Computed values

| compound | case | functional | hole eff. mass (directional harmonic avg.) [m_0] |
|---|---|---|---|
| ScSbS$_3$ | freestanding sheet | WC | 0.463 |